Simulation summary

* ZnCo4Fe3O8 (R-3m): r2SCAN formation enthalpy -1.18 eV per atom
* CrOF2 (I4_1/amd): r2SCAN+U formation enthalpy -2.42 eV per atom